Computed values

* Ca2TmGaSe5 (Cmc21), Cu(i) center: r2SCAN+rVV10 (remark: 4f moments left out) E_bind (single Cu interstitial) -1.94 eV, relaxation volume Ω_rel of an interstitial copper atom 15.9 Å^3, M_tot(host cell + one Cu atom) − M_tot(host cell) 0.00 μ_B
* rutile tin(IV) oxide (P42/mnm), Cu(i) center: r2SCAN (remark: may include the filling of a band) E_bind (single Cu interstitial) -3.04 eV